First-principles data

Formula  Symmetry  System  Theory  eQV_zz/h at the ¹⁷O nucleus [MHz]  ∫(ρ↑ − ρ↓) dV over the atom's Voronoi cell [electrons]
ordered Hf₀.₅Zr₀.₅O₂  Pc  substitutional S impurity at the O site, polar orthorhombic phase, Hf and Zr in alternate (001) planes, charge -1, spin 1/2, on the O site with 1 Hf and 2 Zr at a mean 2.11 Å, about C1 symmetry, nucleus: O with 2 Zr at 2.01 to 2.28 Å and 1 Hf at 2.07 Å, 2.28 Å from the atom with the most spin  r2SCAN on HSE06 geometries  2.09  0.044